DFT results

- hexagonal boron nitride, Pt replacing B (Pt(B)): DD-RSH-CAM d_NN(Pt–N) at q = -2 2.10 Å, Pt dopant offset from the lattice site at q = -2 1.35 Å, d_NN(Pt–N) at q = -3 2.02 Å, Pt dopant offset from the lattice site at q = -3 1.07 Å